Computed values

Calculations on a C atom (in C3H8O2Ti; bonded to H, O and 2 C) of the adsorbed product of the step (O)2Ti(OiPr)2* + H2O → (O)2Ti(OH)(OiPr)* + iPrOH (earlier: Ti(OiPr)4 binds at O-H and loses OiPr as iPrOH, then the grafted group loses OiPr as iPrOH to another O-H) on hydroxylated anatase TiO2(001) at a terminal OH coverage of 4.7 nm⁻² (at a coverage of 0.78/nm²) with PBEsol ΔSCF on r2SCAN+rVV10 geometries (remark: not checked against measurements; the real surface's full reconstruction is left out; the product may have lower forms) yield a core-level C 1s binding-energy shift (relative to C bonded to H, O and 2 C in gaseous Ti(OiPr)4) of -0.17 eV. With PBEsol ΔSCF on r2SCAN+rVV10 geometries, we obtain for a C atom (bonded to 3 H and C; one of 3 alike) of intact adsorbed (2,4-dimethylpentadienyl)(ethylcyclopentadienyl)ruthenium on hydroxylated (-111) surface of monoclinic HfO2 with 2.3 terminal and 2.3 bridging OH groups per nm² (at a coverage of 0.76/nm²) (remark: not checked against measurements) a core-level C 1s binding-energy shift (relative to C bonded to 3 H and C in gaseous Ru(EtCp)(dmpd), C-C 1.50 Å) of -0.32 eV. Calculations on a C atom (in C10H26MoN3O; bonded to 3 H and C; one of 6 alike) of the adsorbed product of the step O-Mo(NtBu)2(NMe2)* + H2O → O-Mo(NtBu)(NHtBu)(NMe2)(OH)* (earlier: Mo(NtBu)2(NMe2)2 binds at O-H and loses NMe2 as HNMe2) on (101) surface of α-cristobalite SiO2 with a single-silanol density of 4.9 nm⁻² (at a coverage of 0.61/nm²) with HSE06 ΔSCF on r2SCAN+rVV10 geometries (remark: not checked against measurements; the product may have lower forms) yield a core-level C 1s binding-energy shift (relative to C bonded to 3 H and C in gaseous Mo(NtBu)2(NMe2)2) of 0.60 eV. With r2SCAN ΔSCF on r2SCAN+rVV10 geometries, we obtain for a C atom (in C4H13N2OZr; bonded to 3 H and N; one of 4 alike) of the adsorbed product of the step O-Zr(NMe2)3* + H2O → O-Zr(NMe2)2(OH)* + HNMe2 (earlier: Zr(NMe2)4 binds at O-H and loses NMe2 as HNMe2) on am-InGaZnO4 with a surface OH concentration of 6.9 per nm² (at a coverage of 0.86/nm²) (remark: not checked against measurements; one small patch, and a learned potential made the glass; the surface is metastable, as it has a lower form; the product may have lower forms) a C 1s chemical shift relative to C bonded to 3 H and N in gaseous tetrakis(dimethylamido)zirconium, averaged over 8 such atoms of -0.31 eV, an initial-state part of the C 1s shift (relative to C bonded to 3 H and N in gaseous Zr(NMe2)4, a mean over 8 such atoms) of 0.41 eV and a C 1s CLS, final-state part, vs. C bonded to 3 H and N in Zr(NMe2)4(g), 8-atom average of such atoms of -0.72 eV. With r2SCAN ΔSCF on r2SCAN+rVV10 geometries, we obtain for a C atom (in C6H6N; bonded to H and 2 C, and to Mo of the surface; C-C 1.43 to 1.45 Å, C-surface Mo 2.39 Å) of the adsorbed product of the step aniline → NHPh* + H* (aniline dissociates at a bond to H) on clean (110) surface of molybdenum (at a coverage of 0.89/nm²) (remark: not checked against measurements; the product may have lower forms) a core-level C 1s binding-energy shift (relative to C bonded to H and 2 C in gaseous aniline, C-C 1.39 to 1.40 Å, after adding the adsorbate-free surface's work function) of -0.71 eV, an initial-state part of the C 1s shift (relative to C bonded to H and 2 C in gaseous aniline, C-C 1.39 to 1.40 Å, after adding the adsorbate-free surface's work function) of 2.13 eV and a final-state (screening) part of the C 1s shift (relative to C bonded to H and 2 C in gaseous aniline, C-C 1.39 to 1.40 Å, after adding the adsorbate-free surface's work function) of -2.84 eV. With HSE06 ΔSCF on r2SCAN+rVV10 geometries, we obtain for a C atom (bonded to O and 2 C; one of 2 alike) of intact adsorbed 2,2,6,6-tetramethyl-3,5-heptanedione (enol) on am-Al2O3 with a surface OH concentration of 7.2 per nm² (at a coverage of 0.45/nm²) (remark: not checked against measurements; one small patch, and a learned potential made the glass; the surface is metastable, as it has a lower form; less sure, as electrons probably drifted into a level that the hole pulls down) a core-level C 1s binding-energy shift (relative to C bonded to O and 2 C in gaseous Hthd, a mean over 2 such atoms) of 0.40 eV. Calculations on a C atom (bonded to 3 H and Zn; one of 2 alike) of intact adsorbed ZnMe2 on clean (100)-oriented TiN surface (at a coverage of 0.86/nm²) with PBEsol ΔSCF on r2SCAN+rVV10 geometries (remark: not checked against measurements; the hole is probably overscreened in this small cell) yield a ΔBE(C 1s) + Φ(adsorbate-free surface), relative to C coordinated to 3 H and one Zn in gaseous ZnMe2 of -2.36 eV. With HSE06 ΔSCF on r2SCAN+rVV10 geometries, we obtain for a C atom (in C7H12NOZr; bonded to 3 H and N; one of 2 alike) of the adsorbed product of the step O-Zr(C5H5)(NMe2)2* + H2O → O-Zr(C5H5)(NMe2)(OH)* + HNMe2 (earlier: ZrCp(NMe2)3 binds at O-H and loses NMe2 as HNMe2) on hydroxyl-covered hexagonal La2O3(0001) bearing 10.0 OH groups per square nanometer (at a coverage of 0.83/nm²) (remark: not checked against measurements; one of several forms of this termination; the surface is metastable, as it has a lower form; the product may have lower forms; a little less sure, as it converged slowly) a XPS chemical shift of C 1s relative to carbon bonded to 3 H and N in gaseous cyclopentadienyl tris(dimethylamino)zirconium of -1.62 eV.